{"compound": "orthorhombic Zr4Nb4SnGe3", "space_group": "#38", "method": "DFT (r2SCAN)", "mean bond length at the Ge site for 9-fold coordination [Å]": 2.825}